surface-bound SiBr₃CH₃ on (101̄1)-oriented hexagonal MoSi₂ with silicon termination by rev-vdW-DF2 (remark: this method missed its lab check on binding energies) -> harmonic ΔG_ads at 200 °C, 10 Pa 0.74 eV, harmonic ΔG_ads at 300 °C, 10 Pa 1.00 eV, harmonic ΔG_ads at 400 °C, 10 Pa 1.25 eV
AlCl adsorbate on Mo(111) by RPBE//rev-vdW-DF2 (remark: the same calculation in rev-vdW-DF2 missed its lab check on binding energies; some starts fell apart, so it may be short-lived) -> harmonic ΔG_ads at 200 °C, 10 Pa -1.84 eV, harmonic ΔG_ads at 300 °C, 10 Pa -1.60 eV, harmonic ΔG_ads at 400 °C, 10 Pa -1.36 eV
cyclo[CH₂CH₂CH₂CHCH](ads) on Ru(101̄5) by r2SCAN+rVV10//rev-vdW-DF2 (remark: the same calculation in rev-vdW-DF2 missed its lab check on binding energies) -> harmonic ΔG_ads at 200 °C, 10 Pa -0.99 eV, harmonic ΔG_ads at 300 °C, 10 Pa -0.72 eV, harmonic ΔG_ads at 400 °C, 10 Pa -0.45 eV
Al(CH3CH(CH2)CH3)2(N(CH3)2) adsorbed on Al-terminated Al3Ta(110) by optB88-vdW//rev-vdW-DF2 (remark: the same calculation in rev-vdW-DF2 missed its lab check on binding energies) -> harmonic ΔG_ads at 200 °C, 10 Pa -0.56 eV, harmonic ΔG_ads at 300 °C, 10 Pa -0.23 eV, harmonic ΔG_ads at 400 °C, 10 Pa 0.09 eV